{"compound": "a free-standing (001) film of 6 cation layers cut from monoclinic (P21/c) Hf0.5Zr0.5O2", "system": "Hf and Zr in alternate planes, with 1 × (O replaced by 2 F) on each face per 27 Å² cell", "method": "r2SCAN+rVV10", "remark": "not checked against measurements", "tensile surface stress along the 5.11 Å in-plane lattice vector (compression negative) [N/m]": 1.21, "surface stress ⊥ 5.11 Å cell edge (+ tensile, − compressive) [N/m]": 0.48, "absolute in-plane shear surface stress parallel to the 5.11 Å cell edge [N/m]": 1.17}